First-principles data

Q: What does PBEsol on HSE06 geometries give for a vacant O site in baddeleyite-type HfO₂ (charge -2, spin 1, on the O site with 4 Hf at a mean 2.20 Å, about C1 symmetry, nucleus: O with 3 Hf at 2.02 to 2.12 Å, 3.81 Å from the atom with the most spin) (remark: the ground state is unsure)?
A: The isotropic ¹⁷O hyperfine coupling a is -2.60 MHz, the axial ¹⁷O hyperfine coupling b (A∥ = a + 2b) is -1.05 MHz, the quadrupole coupling eQVzz/h of ¹⁷O is 0.63 MHz and the net spin on the atom (in its Voronoi cell) is 0.042 electrons.

Q: What does PBEsol on HSE06 geometries give for an In-on-Al substitution in sapphire (Al₂O₃) (charge -1, spin 1/2, about C3 symmetry, nucleus: O with 3 Al at 1.80 to 1.90 Å and 1 In at 2.10 Å, 2.1 Å from the atom with the most spin, mean of 3 alike) (remark: this charge is never the stable one)?
A: The isotropic ¹⁷O hyperfine coupling a is -133 MHz, the axial ¹⁷O hyperfine coupling b (A∥ = a + 2b) is -14.4 MHz and the net spin on the atom (in its Voronoi cell) is 0.102 electrons.

Task: estimate the HSE06 result for O on N's site next to a vacancy of Si in Si2N2O in Cmc21 (charge -2, spin 1/2, about C1 symmetry, nucleus: O with 2 Si at 1.62 Å, part of the defect, 3.04 Å from the atom with the most spin).
Answer: isotropic ¹⁷O hyperfine coupling a 2.01 MHz, axial ¹⁷O hyperfine coupling b (A∥ = a + 2b) -0.24 MHz, quadrupole coupling eQVzz/h of ¹⁷O -4.94 MHz, field-gradient asymmetry η 0.33 and net spin on the atom (in its Voronoi cell) -0.001 electrons

Q: What does DD-PBE0 on HSE06 geometries give for a pair made of a vacant O site and a Sn-on-Si substitution in α-quartz SiO₂ (charge +1, spin 1/2, about C1 symmetry, nucleus: O with 2 Si at 1.62 to 1.63 Å, 3.35 Å from the atom with the most spin) (remark: this charge is never the stable one)?
A: The isotropic ¹⁷O hyperfine coupling a is -6.30 MHz, the axial ¹⁷O hyperfine coupling b (A∥ = a + 2b) is -1.27 MHz, the quadrupole coupling eQVzz/h of ¹⁷O is -5.36 MHz and the net spin on the atom (in its Voronoi cell) is 0.015 electrons.

Task: estimate the HSE06 result for F on O's site next to interstitial H in HfZrO4 in Pc (polar orthorhombic phase, Hf and Zr in alternate (001) planes, charge +1, spin 1/2, on the O site with 1 Hf and 2 Zr at a mean 2.11 Å, about C1 symmetry, nucleus: O with 2 Zr at 2.02 to 2.22 Å and 1 Hf at 2.08 Å, 2.22 Å from the atom with the most spin) (remark: this charge is never the stable one).
Answer: isotropic ¹⁷O hyperfine coupling a -5.31 MHz, axial ¹⁷O hyperfine coupling b (A∥ = a + 2b) -3.86 MHz, quadrupole coupling eQVzz/h of ¹⁷O 1.58 MHz, field-gradient asymmetry η 0.52, net spin on the atom (in its Voronoi cell) 0.057 electrons and net s spin on the atom (in its PAW sphere) 0.001 electrons

Task: estimate the DD-PBE0 on HSE06 geometries result for a pair made of the O self-interstitial and a Hf-on-In substitution in InGaZnO₄ in No. 10 (Ga and Zn ordered in rows, charge +2, spin 1/2, on the In site with 6 O at a mean 2.19 Å, about Cs symmetry, nucleus: O with 1 O at 1.32 Å, 1 Ga at 2.22 Å and 1 Hf at 2.30 Å, part of the defect and with the most spin).
Answer: isotropic ¹⁷O hyperfine coupling a -43.7 MHz, axial ¹⁷O hyperfine coupling b (A∥ = a + 2b) -91.4 MHz and net spin on the atom (in its Voronoi cell) 0.521 electrons

Task: estimate the r2SCAN on HSE06 geometries result for a pair made of an interstitial O atom and a B-on-Si substitution in 4H-SiC (4H polytype, charge 0, spin 1/2, on the hexagonal site of Si, about C1 symmetry, nucleus: O with 1 B at 1.38 Å and 1 C at 1.44 Å, part of the defect, 2.29 Å from the atom with the most spin) (remark: in a test radical the isotropic part was over 25% off the all-electron value).
Answer: isotropic ¹⁷O hyperfine coupling a -134 MHz and axial ¹⁷O hyperfine coupling b (A∥ = a + 2b) -9.64 MHz

Task: estimate the PBEsol on HSE06 geometries result for N on O's site next to interstitial H in monoclinic ZrO2 in P21/c (charge +1, spin 1/2, on the O site with 3 Zr at a mean 2.09 Å, about C1 symmetry, nucleus: O with 3 Zr at 2.05 to 2.20 Å, 2.64 Å from the atom with the most spin) (remark: this charge is never the stable one).
Answer: isotropic ¹⁷O hyperfine coupling a -13.7 MHz, axial ¹⁷O hyperfine coupling b (A∥ = a + 2b) -13.5 MHz and net spin on the atom (in its Voronoi cell) 0.086 electrons